DFT results

Task: estimate the DFT (r2SCAN) result for a silicon–lanthanum defect pair (Si_Hf–La_Hf) in tetragonal HfSiO4 (I4_1/amd, tetragonal) (in its lowest form at each charge) (remark: the supercell may bias an open shell's anisotropy; not checked against measurements).
Answer: slope of the formation energy with tensile biaxial strain in the (001) plane (charge -2, Fermi level at the valence band top) -424 meV/%, slope of the formation energy with tensile strain under uniaxial stress along [100] (charge -2, Fermi level at the valence band top, minimum over orientations) -203 meV/% and slope of the formation energy with tensile strain under uniaxial stress along [100] (charge -2, Fermi level at the valence band top, maximum over orientations) -200 meV/%

Q: What does DFT (r2SCAN) give for Ta on Hf's site next to Y on Hf's site in HfO2 (Pca21) (in its lowest form at each charge) (remark: the supercell may bias an open shell's anisotropy; not checked against measurements)?
A: The slope of the formation energy with tensile biaxial strain in the (001) plane (charge -1, Fermi level at the valence band top) is -101 meV/% and the slope of the formation energy with tensile strain under uniaxial stress along [100] (charge -1, Fermi level at the valence band top) is 3 meV/%.

Task: estimate the DFT (r2SCAN) result for Al on Hf's site next to Ta on Hf's site in HfZrO4 (Pc) (an ordered alloy, in its lowest form at each charge) (remark: the supercell may bias an open shell's anisotropy; not checked against measurements).
Answer: slope of the formation energy with tensile biaxial strain in the (001) plane (charge +1, Fermi level at the valence band top) 115 meV/% and slope of the formation energy with tensile strain under uniaxial stress along [100] (charge +1, Fermi level at the valence band top) 7 meV/%

Task: estimate the DFT (r2SCAN) result for a vacancy–aluminum defect pair (Vac_Sc–Al_Sc) in bixbyite Sc2O3 (in its lowest form at each charge) (remark: the supercell may bias an open shell's anisotropy; not checked against measurements).
Answer: slope of the formation energy with tensile biaxial strain in the (001) plane (charge 0, minimum over orientations) 43 meV/%, slope of the formation energy with tensile biaxial strain in the (001) plane (charge 0, maximum over orientations) 81 meV/%, slope of the formation energy with tensile strain under uniaxial stress along [110] (charge 0, minimum over orientations) -25 meV/% and slope of the formation energy with tensile strain under uniaxial stress along [110] (charge 0, maximum over orientations) 87 meV/%

Task: estimate the hybrid DFT (HSE06) result for Fe on Ga's site next to interstitial Li in beta-Ga2O3 (C2/m) (in its lowest form at each charge) (remark: the supercell may bias an open shell's anisotropy; not checked against measurements).
Answer: slope of the formation energy with tensile biaxial strain in the (001) plane (charge +1, Fermi level at the valence band top) -175 meV/% and slope of the formation energy with tensile strain under uniaxial stress along [100] (charge +1, Fermi level at the valence band top) -101 meV/%

Q: What does hybrid DFT (HSE06) give for an iridium interstitial defect (Ir_i) in alpha-Al2O3 (in its lowest form at each charge) (remark: the supercell may bias an open shell's anisotropy; not checked against measurements)?
A: The slope of the formation energy with tensile biaxial strain in the (001) plane (charge +2, Fermi level at the valence band top) is -221 meV/%, the slope of the formation energy with tensile strain under uniaxial stress along [100] (charge +2, Fermi level at the valence band top, minimum over orientations) is -104 meV/% and the slope of the formation energy with tensile strain under uniaxial stress along [100] (charge +2, Fermi level at the valence band top, maximum over orientations) is -59 meV/%.